Computed values

formula & symmetry & measured & method & ε$_{elec}$ from r2SCAN \\
\hline
Zr2(PO4)2(SeO4) & Pc & - & r2SCAN & 3.02 \\
Ba$_{5}$Bi$_{2}$O$_{2}$ & Ima2 & - & r2SCAN & 7.54 \\
Li2Si2O5 & Ccc2 & - & r2SCAN & 2.41 \\
Ba$_{3}$Bi$_{2}$N$_{2}$Sr$_{3}$ & P6$_{3}$/mmc & - & r2SCAN & 9.38 \\
CdCu$_{2}$S$_{3}$SeSi & Cm & - & r2SCAN & 7.17 \\
CaO$_{4}$Sr & C2 & - & r2SCAN & 3.14 \\
BeHg$_{3}$S$_{4}$ & I$\bar{4}$2m & - & r2SCAN & 7.93 \\
AgZn2BO4 & I-42m & - & r2SCAN & 4.31 \\
PPdS & Pbcn & - & r2SCAN & 12.14 \\
K2In2Te3 & C2/m & - & r2SCAN & 6.01 \\
Ca$_{2}$CdSb$_{2}$ & Pnma & - & r2SCAN & 11.54 \\
HfSe$_{3}$ & P2$_{1}$/m & - & r2SCAN & 10.69 \\
ZnBe3O4 & I-42m & - & r2SCAN & 3.25 \\
ternary skutterudite Ge3Ir2S3 & R-3 & - & r2SCAN & 11.99 \\
GaLa$_{3}$O$_{6}$ & Cmc2$_{1}$ & - & r2SCAN & 4.02 \\
La2Si3O9 & P63/m & - & r2SCAN & 2.98 \\
AuIn$_{5}$S$_{4}$Se$_{4}$ & P$\bar{4}$2m & - & r2SCAN & 7.44 \\
Al$_{2}$S$_{3}$ & R$\bar{3}$c & - & r2SCAN & 6.43 \\
AsCdP & I2$_{1}$2$_{1}$2$_{1}$ & - & r2SCAN & 11.00 \\
BaBi$_{2}$O$_{6}$ & P$\bar{3}$1m & - & r2SCAN & 3.98 \\
Sr3GaN3 & P63/m & - & r2SCAN & 6.07 \\
CuInTe2 & I-42d & electronic permittivity = 9.3 & r2SCAN & 11.76 \\
Ba$_{2}$BiInS$_{5}$ & Cmc2$_{1}$ & - & r2SCAN & 6.25 \\
Al$_{3}$BN$_{4}$ & Cm & - & r2SCAN & 4.46 \\